DFT results

Calculations on half-Heusler VCoSn with DFT (r2SCAN) yield an average volume per atom of 16 Å³ per atom.
Calculations on SiSTe [R-3m] (-1.5% biaxial strain in the (0001) plane) with rVV10 yield an average volume per atom of 23 Å³ per atom.
Calculations on Ca1 Ga2 Si2 [No. 164] with hybrid DFT (HSE06) yield an average volume per atom of 21 Å³ per atom.
With DFT (PBEsol), we obtain for KCaBN2 [I-4m2] an average volume per atom of 20 Å³ per atom.
With DFT (r2SCAN), we obtain for Au3 Ge1 Sr2 [No. 166] an average volume per atom of 23 Å³ per atom.
With hybrid DFT (HSE06), we obtain for Li3SbSeS3 [Cm] an average volume per atom of 23 Å³ per atom.
With hybrid DFT (HSE06), we obtain for Al5 Cu1 [No. 12] an average volume per atom of 16 Å³ per atom.
Calculations on Al1 B1 In4 Ir4 [No. 12] with HSE12s+SOC yield an average volume per atom of 17 Å³ per atom.